AlH(CH₂CHCH₂)* → Al(CH₂CHCH₂)* + H* on the Al-terminated NiAl(100) surface by rev-vdW-DF2 → Al-H bond length in the transition state (breaking bond) 2.94 Å, imaginary frequency of the transition state (magnitude, rigid slab) 456 cm⁻¹, net QTAIM charge on the adsorbate in the transition state -1.81 e, E_ZPE(TS) − E_ZPE(IS) -0.07 eV